When IrPd2AgO6 (space group No. 146) is calculated with HSE06 hybrid DFT, the volume is 11.6 Å³ per atom. We ran r2SCAN meta-GGA on Ba2ZnAsSb (space group No. 11) and found that its volume is 35.3 Å³ per atom. When Ca4Cd3Ag (space group No. 229) is calculated with DFT (PBEsol), the volume is 26.1 Å³ per atom. We ran r2SCAN meta-GGA on Y4In2O (space group No. 11) and found that its volume is 26.4 Å³ per atom. We ran r2SCAN meta-GGA on In2AlAsSb2 (space group No. 1) and found that its volume is 30.8 Å³ per atom. When ScSbS3 (space group No. 11) is calculated with DFT-LDA, the volume is 21.7 Å³ per atom. We ran PET-OMAD-S (machine-learned potential) on Mg5Zn (space group No. 155) and found that its volume is 20.6 Å³ per atom. When Sc6Te2Se (space group No. 12) is calculated with PET-MAD-S 1.6 (machine-learned potential), the volume is 22.8 Å³ per atom. When ZnInAsSe (space group No. 160) is calculated with r2SCAN meta-GGA, the volume is 25.8 Å³ per atom. When Co3NiO8 (space group No. 166) is calculated with rVV10, the volume is 10.1 Å³ per atom. We ran DFT (PBEsol) on RbInSeS (space group No. 10) and found that its volume is 26.6 Å³ per atom. When B3AlNAs2P (space group No. 38) is calculated with r2SCAN meta-GGA, the volume is 12.7 Å³ per atom. When ordered LaP0.2As0.8 (space group No. 71) is calculated with DFT (PBEsol), the volume is 28.1 Å³ per atom. We ran r2SCAN meta-GGA on Zr4Zn2ON (space group Amm2) and found that its volume is 15.5 Å³ per atom. When Sb6S4Se2Te3 (space group No. 8) is calculated with PET-MAD-S 1.6+D3(BJ) (machine-learned potential), the volume is 28.0 Å³ per atom. We ran r2SCAN meta-GGA on KCaAs (space group No. 129) and found that its volume is 33.4 Å³ per atom. We ran DFT (PBEsol) on MgZrCo (space group No. 63) and found that its volume is 18.0 Å³ per atom. When Ti2Sn2SSe7 (space group Cm) is calculated with rVV10, the volume is 24.7 Å³ per atom. When Na2GaBO4 (space group I-4) is calculated with MACE-MPA-0 (machine-learned potential), the volume is 11.1 Å³ per atom. We ran MACE-MPA-0 (machine-learned potential) on L12 AgCu3 (space group Pm-3m) and found that its volume is 13.6 Å³ per atom. When Cu2AlInO4 (space group No. 10) is calculated with HSE06 hybrid DFT, the volume is 11.8 Å³ per atom. We ran HSE06 hybrid DFT on Sc3BiS6 (space group No. 11) and found that its volume is 20.9 Å³ per atom. When YSc2Al (space group No. 99) is calculated with PET-OMat-S (machine-learned potential), the volume is 24.3 Å³ per atom. When Ac4Cu4O4Se3S (space group No. 107) is calculated with r2SCAN meta-GGA, the volume is 19.1 Å³ per atom. We ran r2SCAN meta-GGA on Mn8Si (space group I4/mmm) and found that its volume is 10.6 Å³ per atom. We ran MS-B86bl on Y2MoWAs6 (space group Pm) and found that its volume is 30.4 Å³ per atom. We ran r2SCAN meta-GGA on V3W2Al (space group No. 123) and found that its volume is 14.4 Å³ per atom. When AgCu9 (space group C2/m) is calculated with r2SCAN meta-GGA, the volume is 12.0 Å³ per atom. We ran r2SCAN meta-GGA on FrNa2AsS4 (space group No. 121) and found that its volume is 29.2 Å³ per atom. We ran r2SCAN+rVV10 on LuAu3 (space group No. 59) and found that its volume is 18.7 Å³ per atom. When Zr4PtSi (space group P4/mcc) is calculated with DFT (PBEsol), the volume is 19.4 Å³ per atom. When ordered K1.75Na0.25O (space group No. 44) is calculated with DFT (PBEsol), the volume is 23.7 Å³ per atom.